Formula & Space group & Case & Functional & Cell volume per atom [Å³ per atom] \\
\hline
V$_{4}$AuC$_{2}$S & P$\bar{6}$m2, No. 187 & - & DFT-PBEsol & 11.5 \\
Al4AsSb3 & P-4m2 & +1% uniaxial strain along [100] & DFT (LDA) & 27.2 \\
MgHf2 & C2/m & - & PET-OMAD-S (machine-learned potential) & 22.0 \\
NbCuZn2 & P4/mmm & - & DFT-HSE06 & 14.5 \\